Computed values

Task: estimate the PBEsol result for cubic AcH2 (Fm-3m, #225).
Answer: intrinsic resistivity at 300 K 15 micro-ohm cm